## Y3GaSe2 (Immm), (010) surface, 14.4 Å film
r2SCAN meta-GGA results
mean density of states in a window of roughly ±0.2 eV centred on EF: 0.246 states/eV per atom

## tetragonal Pd₂Pt₃ (I4/mmm, no. 139)
HSE06 hybrid DFT results
mean density of states in a window of roughly ±0.2 eV centred on EF: 1.245 states/eV per atom

## trigonal Se₃Sn₂ (P-3m1, no. 164), two-dimensional crystal, 2 ML
HSE12s results
mean density of states in a window of roughly ±0.2 eV centred on EF: 0.328 states/eV per atom

## PdAu2Al6 (Immm), (001) surface, 12.6 Å film
HSEsol+SOC results
mean density of states in a window of roughly ±0.2 eV centred on EF: 0.324 states/eV per atom

## hexagonal NiSn(10-11) surface (P6/mmm, no. 191), 11.4 Å thick
r2SCAN+rVV10 results
mean density of states in a window of roughly ±0.2 eV centred on EF: 0.608 states/eV per atom

## AgHf, (001)-oriented slab, ~13 Å thick, outermost Hf replaced by Zr
r2SCAN meta-GGA results
mean density of states in a window of roughly ±0.2 eV centred on EF: 1.008 states/eV per atom

## hexagonal Mo₂N₄NbTi(11-20) surface (P-6m2, no. 187), 5.7 Å thick
r2SCAN+SOC results
mean density of states in a window of roughly ±0.2 eV centred on EF: 0.596 states/eV per atom

## tetragonal AlIn₂Zr₃ (P4/mmm, no. 123)
r2SCAN meta-GGA results
mean density of states in a window of roughly ±0.2 eV centred on EF: 0.623 states/eV per atom

## body-centered tetragonal Ga(110) surface, 10.0 Å thick
r2SCAN+rVV10 results
remark: doubtful
mean density of states in a window of roughly ±0.2 eV centred on EF: 0.502 states/eV per atom

## hexagonal Pd₃Pt(11-20) surface (P-6m2, no. 187), 8.2 Å thick
optB88-vdW results
remark: doubtful
mean density of states in a window of roughly ±0.2 eV centred on EF: 2.189 states/eV per atom

## tetragonal Ge₂SrZn₂ (P4/nmm, no. 129)
HSE12s results
mean density of states in a window of roughly ±0.2 eV centred on EF: 0.185 states/eV per atom

## CsCl-type LiTl(110) surface, 21.7 Å thick
r2SCAN+SOC results
remark: doubtful
mean density of states in a window of roughly ±0.2 eV centred on EF: 0.271 states/eV per atom